First-principles data

compound & space group & case & method & ¹⁷O principal hyperfine coupling constant (smallest in magnitude) [MHz] & intermediate-magnitude principal value of the ¹⁷O hyperfine tensor [MHz] & oxygen-17 hyperfine interaction tensor eigenvalue farthest from zero [MHz] & core-polarization contribution to the ¹⁷O isotropic hyperfine coupling constant [MHz] \\
\hline
alpha-Al2O3 & R-3c & Ga on Al's site next to a vacancy of Al, charge -2, spin 1/2, about C1 symmetry, nucleus: O with 3 Al at 1.77 to 1.85 Å, 2.71 Å from the atom with the most spin & HSE06 & -0.04 & -0.08 & -13.4 & 3.36 \\
monoclinic HfO$_{2}$ & - & Mg$_{Hf}$–Sc$_{Hf}$, charge 0, spin 1/2, about C1 symmetry, nucleus: O with 1 O at 1.33 Å, 1 Sc at 2.28 Å, 1 Hf at 2.30 Å and 1 Mg at 2.44 Å, with the most spin & HSE06 & 31.5 & 34.4 & -202 & 64.6 \\